With BEEF-vdW, we obtain for the Ga<sub>Ir</sub><sup>0</sup> defect in tetragonal Ga<sub>6</sub>IrBa in P4/mmm (simulation box of 32 atoms) a density of states N(E) averaged over approximately E<sub>F</sub> ± 0.4 eV of 0.350 states/eV per atom.